Computed values

When Y2BiO2 in No. 139 is calculated with DFT-r2SCAN, the net magnetic moment is 0.0 μB per atom.